r²SCAN+rVV10 on rescaled PBEsol geometries gives the [-12-10] step on the (10-10) surface of cobalt (Co) in P6₃/mmc (vicinal surface: (20-21), unreconstructed, step height: one layer, terrace width: 7.9 Å, terrace termination: short d12, edge termination: lowest PBEsol energy, min. CN: 8 (Co)) (remark: such dipoles came out smaller than the few measured ones) a step-induced dipole moment μ per edge repeat (μ > 0 lowers the work function) of -0.006 D.